Calculated properties

## 6R-TaSe2 (space group R3m), Al-on-Ta substitution (site 1 of 2), 1 in 8
rVV10 results
remark: doubtful: the cells may differ in a second way, such as a distortion that only some of them made, so their differences needn't come from the stated change
density of states N(E) averaged over approximately E_F ± 0.4 eV: 0.496 states/eV per atom

## Ca2Ir4NiP3 (space group P-4m2), neutral O in an interstitial position, 30-atom cell
HSEsol results
density of states N(E) averaged over approximately E_F ± 0.4 eV: 0.410 states/eV per atom

## Zr2GaSb3 (space group P-4m2), Nb substituting for Zr, 1 in 8
hybrid DFT (HSE06) results
density of states N(E) averaged over approximately E_F ± 0.4 eV: 0.289 states/eV per atom

## Hf4Ti4NiPd3 (space group Pm)
DFT (r2SCAN) results
density of states N(E) averaged over approximately E_F ± 0.4 eV: 0.944 states/eV per atom
E_mix (ref. HfTiNi and HfTiPd, both Pnma): 2.628 meV per atom